Computed values

Crystal & Symmetry & Method & Result \\
\hline
HfPd$_2$Al & P6$_3$/mmc, No. 194 & PET-OMAD-S (machine-learned potential) & isotropic shear modulus μ (Hill approximation) 55.93 GPa; aggregate Young's modulus Y (VRH) 149.5 GPa; energy per atom referenced to the Fm$\bar{3}$m structure -13.42 meV/atom; ν (Hill average) 0.336; longitudinal sound speed in the polycrystalline material 4.646 km/s; aggregate shear-wave velocity V$_S$ 2.308 km/s \\
AgGaSTe & Cc, No. 9 & PET-MAD-S 1.6 (machine-learned potential) & isotropic shear modulus μ (Hill approximation) 16.69 GPa; aggregate Young's modulus Y (VRH) 45.09 GPa; highest Gamma-point phonon wavenumber of the calculated cell 319.7 cm^-1; ν (Hill average) 0.351; longitudinal sound speed in the polycrystalline material 3.657 km/s; aggregate shear-wave velocity V$_S$ 1.752 km/s \\